Calculated properties

At the HSE06 with r2SCAN's spin-orbit shift level, the tin monoxide/tungsten ditelluride vdW heterojunction shows a theoretical band gap Eg of WTe2 of 1.14 eV and a theoretical band gap Eg of SnO of 3.96 eV.

At the HSE06 with r2SCAN's spin-orbit shift level, the calcium iodide/zirconium diselenide vdW heterojunction shows a theoretical band gap Eg of ZrSe2 of 1.08 eV and a theoretical band gap Eg of CaI2 of 4.65 eV.

At the HSE06 with r2SCAN's spin-orbit shift level, SnO on PtTeS shows a theoretical band gap Eg of PtTeS of 1.23 eV and a theoretical band gap Eg of SnO of 3.96 eV.

According to HSE06 with r2SCAN's spin-orbit shift, the tellurium dioxide/In2Se3-oct vdW heterojunction has a theoretical band gap Eg of In2Se3-oct of 1.50 eV and a theoretical band gap Eg of TeO2 of 3.67 eV.

At the HSE06 with r2SCAN's spin-orbit shift level, SnS on PdSe2 shows a theoretical band gap Eg of PdSe2 of 2.25 eV and a theoretical band gap Eg of SnS of 2.13 eV.

According to HSE06 with r2SCAN's spin-orbit shift, the hafnium diselenide/Mo0.5W0.5Se2 vdW heterojunction has a theoretical band gap Eg of Mo0.5W0.5Se2 of 1.76 eV and a theoretical band gap Eg of HfSe2 of 1.13 eV.

At the HSE06 with r2SCAN's spin-orbit shift level, the MoSi2N4/gallium germanium telluride vdW heterojunction shows a theoretical band gap Eg of GaGeTe of 1.58 eV and a theoretical band gap Eg of MoSi2N4 of 2.40 eV.

According to HSE06 with r2SCAN's spin-orbit shift, the magnesium bromide/WTeSe vdW heterojunction has a theoretical band gap Eg of WTeSe of 1.49 eV and a theoretical band gap Eg of MgBr2 of 5.90 eV.

According to HSE06 with r2SCAN's spin-orbit shift, the lead iodide/tin diselenide vdW heterojunction has a theoretical band gap Eg of SnSe2 of 1.45 eV and a theoretical band gap Eg of PbI2 of 2.54 eV.

According to HSE06 with r2SCAN's spin-orbit shift, the tin monoxide/gallium selenide vdW heterojunction has a theoretical band gap Eg of GaSe of 2.98 eV and a theoretical band gap Eg of SnO of 3.96 eV.

At the HSE06 with r2SCAN's spin-orbit shift level, Mo0.5W0.5Se2 on antimonene shows a theoretical band gap Eg of antimonene of 1.47 eV and a theoretical band gap Eg of Mo0.5W0.5Se2 of 1.76 eV.

According to HSE06 with r2SCAN's spin-orbit shift, the indium monoselenide/copper tungsten sulfide vdW heterojunction has a theoretical band gap Eg of Cu2WS4 of 2.48 eV and a theoretical band gap Eg of InSe of 2.39 eV.

According to HSE06 with r2SCAN's spin-orbit shift, the titanium nitride bromide/CdPSe3 vdW heterojunction has a theoretical band gap Eg of CdPSe3 of 2.37 eV and a theoretical band gap Eg of TiNBr of 1.60 eV.

At the HSE06 with r2SCAN's spin-orbit shift level, the Mo0.75W0.25Se2/zirconium diselenide vdW heterojunction shows a theoretical band gap Eg of ZrSe2 of 1.08 eV and a theoretical band gap Eg of Mo0.75W0.25Se2 of 1.78 eV.